crystal; space group; case; theory; remark; surface energy [J/m2]
(100) AlB2As3 surface; I-4m2; 3.5 Å thick film; HSE12s; doubtful: it includes the strain energy of another functional's geometry; 0.7